First-principles data

Within PET-OMat-S (machine-learned potential), a neutral missing Al atom (next to 4 P) in Ga2Al2P3As (P3m1) (32-atom cell, from the pure elements) is found to have a defect formation energy of 4.6 eV. Within LDA, Ru2Nb2C3 (P-1) is found to have a calculated band gap of 0.0 eV. Within HSE06, Mg3Cd2ZnS6 (P3m1) is found to have a calculated widest gap near the Fermi level of 2.832 eV and a calculated gap between filled and empty levels of 2.832 eV. Within MS-B86bl, a neutral Al vacancy (site 1 of 6) in TiNbW2Al12 (Pmmm) (32-atom cell, from the pure elements) (remark: doubtful: it includes the strain energy of another functional's geometry) is found to have a defect formation energy of 1.0 eV. Within PET-OMat-S (machine-learned potential), In substituting for Cd (site 2 of 2) in CdZnO2 (P2) (1 in 6) is found to have a substitution energy of -0.5 eV. Sr3Ni3Ga4 (R3m) was studied in SCAN+rVV10 (remark: doubtful: the average over energy may be far from the value at the Fermi level itself, and can even change the other way), where its density of states within about 0.4 eV of the Fermi level equals 0.464 states/eV per atom. Zr2Ti2Fe2As3 (Amm2) was studied in r2SCAN, where its density equals 7.399 g/cm³, its mean distance to the nearest neighbour equals 2.523 Å, its lattice constant a equals 3.787 Å, its lattice constant b equals 10.95 Å, its lattice constant c equals 6.654 Å and its mean distance from Ti to its 11 nearest neighbours equals 2.819 Å. A neutral missing Ta atom (site 1 of 3) in Ta6Nb2CN3 (P2/m) (24-atom cell) was studied in PBEsol, where its density of states within about 0.4 eV of the Fermi level equals 0.409 states/eV per atom.